Calculated properties

* NaLa2InSe4 (P2/m, #10): r²SCAN+rVV10 Se 4p PDOS per atom integrated over occupied states 4.7, Se 4p-band center vs. VBM (occupied states) -2.88 eV
* Mg5MnI12 (C2/m, #12): r²SCAN+U+rVV10 Mn 3d PDOS per atom integrated over occupied states 5.3, Mn 3d-band center vs. VBM (occupied states) -3.65 eV, I 5p PDOS per atom integrated over occupied states 5.6, I 5p-band center vs. VBM (occupied states) -1.70 eV